Q: What does PBEsol give for a neutral Ag vacancy (site 3 of 4) in Ag5In2Sn in Pmmm (32-atom cell) (remark: doubtful: the k-mesh, or the interpolation on it, may be too coarse)?
A: The density of electronic states g(E) within roughly 0.4 eV on either side of the Fermi level is 0.327 states/eV per atom.

Q: What does r2SCAN+SOC give for gallium replacing gold (GaAu) in Hf4AuGeN2 in P-6m2, no. 187 (1 of 4 replaced) (remark: doubtful)?
A: The density of electronic states g(E) within roughly 0.4 eV on either side of the Fermi level is 0.356 states/eV per atom.

Task: estimate the PBEsol+U result for a neutral oxygen interstitial defect (O(i)) in Pd5Cu5B2 in F-43m, no. 216 (24-atom supercell).
Answer: density of electronic states g(E) within roughly 0.4 eV on either side of the Fermi level 0.306 states/eV per atom

Q: What does v2-sregTM give for YRu4P2 in P42/mnm, no. 136?
A: The density of electronic states g(E) within roughly 0.4 eV on either side of the Fermi level is 0.750 states/eV per atom.